Simulation summary

bare TiO2-terminated tetragonal SrTiO3(001) after adsorption of 14.9 HCl per nm², removal of one surface atom as TiCl4(g), lateral cell area of 1.21 nm² by rev-vdW-DF2//r2SCAN+rVV10 (remark: not checked against measurements; a rebuilt layer, which a real surface needn't reach; an upper bound) => energy of removal at the most favourable site found, using surface ligands where any are needed 2.06 eV
F/InP(110) with 2.7 F atoms nm⁻² adsorbed on the originally clean surface, removal of one surface atom as InF3(g), lateral cell area of 1.47 nm² by rev-vdW-DF2//r2SCAN+rVV10 (remark: not checked against measurements; a rebuilt layer, which a real surface needn't reach; an upper bound) => energy of removal at the most favourable site found, using surface ligands where any are needed 5.23 eV